Calculated properties

- amorphous Ga-Zn-O with Ga:Zn = 2:1, Ga atom (bonded to 4 O; 2.92 Å from the defect) at interstitial H (charge -1; as a hydroxyl; nearest metals Ga at 2.4 Å, Ga at 2.6 Å, Ga at 2.8 Å, Ga at 2.9 Å and Ga at 3.1 Å): r2SCAN (remark: not checked against measurements; a learned potential made the glass; metals trap two of the electrons; without the cell's charged background, about 0.2 eV higher per unit of positive charge; with the core hole its sign may differ) initial-state Ga 1s binding energy relative to the average for gallium in the defect-free film 0.03 eV, initial-state ΔBE(Ga 1s) vs. the same atom without the defect 0.19 eV
- amorphous In-Ga-O with In:Ga = 1:5, Ga atom (bonded to 4 O; 3.04 Å from the defect) at an O vacancy (charge 0; the missing O was bonded to 1 In and 2 Ga; nearest metals Ga at 1.6 Å, Ga at 2.1 Å, In at 2.2 Å, Ga at 3.0 Å and Ga at 3.3 Å): r2SCAN (remark: not checked against measurements; a learned potential made the glass; with the core hole its sign may differ) initial-state Ga 1s binding energy relative to the average for gallium in the defect-free film 0.16 eV, initial-state ΔBE(Ga 1s) vs. the same atom without the defect 0.20 eV
- amorphous Ga-Zn-O with Ga:Zn = 5:1, Ga atom (bonded to 4 O; 2.50 Å from the defect) at an O vacancy holding two H (charge +2; as one H on metal and a hydroxyl; the missing O was bonded to 2 Ga and 1 Zn; nearest metals Ga at 1.8 Å, Ga at 2.1 Å, Zn at 2.5 Å, Ga at 2.9 Å and Ga at 3.1 Å): r2SCAN (remark: not checked against measurements; a learned potential made the glass; without the cell's charged background, about 0.2 eV higher per unit of positive charge; with the core hole its sign may differ) initial-state Ga 1s binding energy relative to the average for gallium in the defect-free film 0.41 eV, initial-state ΔBE(Ga 1s) vs. the same atom without the defect 0.43 eV
- amorphous In-Ga-Zn-O (In:Ga:Zn = 1:3:6), Ga atom (bonded to 4 O; 2.75 Å from the defect) at interstitial H (charge +1; as a hydroxyl; nearest metals Ga at 2.4 Å, Zn at 2.6 Å, Zn at 2.6 Å, Ga at 2.8 Å and Zn at 3.1 Å): r2SCAN (remark: not checked against measurements; a learned potential made the glass; without the cell's charged background, about 0.2 eV higher per unit of positive charge; with the core hole its sign may differ) initial-state Ga 1s binding energy relative to the average for gallium in the defect-free film 0.27 eV, initial-state ΔBE(Ga 1s) vs. the same atom without the defect 0.08 eV
- amorphous In-Ga-Zn-O (In:Ga:Zn = 2:1:3), Ga atom (bonded to 4 O; 3.44 Å from the defect) at an O vacancy (charge +2; the missing O was bonded to 2 In and 1 Zn; nearest metals Zn at 2.3 Å, In at 2.3 Å, In at 2.8 Å, In at 3.1 Å and In at 3.2 Å): r2SCAN (remark: not checked against measurements; a learned potential made the glass; without the cell's charged background, about 0.2 eV higher per unit of positive charge; with the core hole its sign may differ) initial-state Ga 1s binding energy relative to the average for gallium in the defect-free film 0.21 eV, initial-state ΔBE(Ga 1s) vs. the same atom without the defect -0.08 eV
- amorphous In-Ga-Zn-O (In:Ga:Zn = 2:3:1), Ga atom (bonded to 4 O; 3.57 Å from the defect) at an O vacancy holding two H (charge 0; as two H on metals; the missing O was bonded to 1 In, 2 Ga and 1 Zn; nearest metals Ga at 2.0 Å, Ga at 2.2 Å, In at 2.3 Å, Zn at 2.8 Å and Ga at 3.4 Å): r2SCAN (remark: not checked against measurements; a learned potential made the glass; with the core hole its sign may differ) initial-state Ga 1s binding energy relative to the average for gallium in the defect-free film -0.51 eV, initial-state ΔBE(Ga 1s) vs. the same atom without the defect 0.07 eV
- amorphous In-Ga-Zn-O (In:Ga:Zn = 3:2:1), Ga atom (bonded to 4 O; to 6 O without the defect; 2.49 Å from the defect) at an O vacancy (charge +2; the missing O was bonded to 1 In, 2 Ga and 1 Zn; nearest metals Zn at 2.4 Å, Ga at 2.5 Å, In at 2.8 Å, Ga at 2.9 Å and Ga at 3.5 Å): r2SCAN (remark: not checked against measurements; a learned potential made the glass; without the cell's charged background, about 0.2 eV higher per unit of positive charge; with the core hole its sign may differ) initial-state Ga 1s binding energy relative to the average for gallium in the defect-free film 0.35 eV, initial-state ΔBE(Ga 1s) vs. the same atom without the defect 0.13 eV